Compound, Space group, Method, Result
tetragonal Tl₃Mn₂Cl₂F₅, I4/mmm, r²SCAN+U+rVV10, mean Bader atomic volume of thallium 26.1 Å³; mean Bader atomic volume of manganese 10.0 Å³; mean Bader atomic volume of chlorine 28.1 Å³; mean Bader atomic volume of fluorine 13.6 Å³
rhombohedral LaPt₅Sb, R-3, r²SCAN, heat of formation -0.79 eV atom⁻¹